First-principles data

Calculations on orthorhombic MoW3Se8 (space group No. 25) with PBE+D3(BJ) yield a theoretical band gap E_g of 0.81 eV. With DFT-PBE, we obtain for trigonal SnGe2SiO8 (space group No. 143) a formation energy per atom of -1.81 eV per atom. With HSE06@PBE, we obtain for tetragonal germanium difluoride (GeF2) (space group No. 136) a theoretical band gap E_g of 4.13 eV. With PET-OMat-S+D3(BJ) (machine-learned potential), we obtain for tetragonal GeSnO2 (space group No. 99) (pressurized to 2 GPa) (remark: without LO-TO splitting) an ω_max(Γ) of 493 cm⁻¹. Calculations on rhombohedral AlGaIn2S6 (space group No. 146) (R3 ordering, 50% unlike pairs) with DFT-PBEsol yield a theoretical band gap E_g of 0.84 eV. With PBE+U, we obtain for orthorhombic W4GdSi2 (space group No. 58) a net magnetization of 1.03 μ_B/atom. Calculations on a 2D form of SnGeSe2 (uniaxial ε = +2% along the shortest lattice translation) with DFT-HSE06 yield a theoretical minimum direct band gap of 1.622 eV. Calculations on LaYO3 (space group P3m1) (+1.2% biaxial strain in the (0001) plane) with GW (G₀W₀@PBE) yield a theoretical band gap E_g of 5.81 eV. Calculations on monoclinic Bi3Li2NaS6 (space group No. 12) with DFT-PBEsol yield an atomic volume of 21.7 Å³ per atom. Calculations on trigonal AlGa7P8 (space group No. 156) (-3% isotropic strain within the (0001) plane) with DFT-PBEsol yield a theoretical minimum direct band gap of 1.798 eV. Calculations on orthorhombic Sn3SiO8 (space group No. 65) (+3% [001] uniaxial strain) with GLLB-SC yield an electron effective mass of 0.25 m₀. With PBE+U, we obtain for NiP2F12 (space group I-42d) a formation energy per atom of -2.75 eV per atom.